Computed values

crystal	case	method	remark	(0/−1) acceptor level below the conduction band [eV]	(0/−1) acceptor level above the valence band [eV]
interstitial O in amorphous InGaZnO4	at a site where it rests at charge 0 as a peroxide ion, with O bonded to Ga at 1.91 Å, Ga at 2.08 Å, and O bonded to Zn at 2.00 Å, In at 2.17 Å	HSE06 (relaxed in HSE06)	a learned potential made the glass; not checked against measurements, and a related check on crystals missed; one site in one model; a lower form of another sort isn't counted	0.48	1.96